DFT results

According to PBEsol, Tl2PtCl6 (space group No. 225) has a bulk modulus K of 20 GPa.
According to PBEsol, Ba2SbAsO7 (space group No. 74) has a bulk modulus K of 136 GPa.